First-principles data

r2SCAN+rVV10 predicts that the etch step (*Ge)2(*GeH)Ge(OH) + H2O(g) → (*Ge)(*GeH)Ge(OH)2 + *GeH (H2O breaking the Ge-Ge back bond) on Ge(100)-(2×1), with one OH and one H on each dimer, and every OH on the same side of the row (at the Ge that starts bonded to O at 1.80, Ge at 2.44, Ge at 2.45 and Ge at 2.52 Å, whose 2.45 Å bond breaks, 1.28 nm² cell) has a r(Ge–O) (newly formed bond, product) of 1.78 Å and a r(Ge–H) (newly formed bond, product) of 1.54 Å.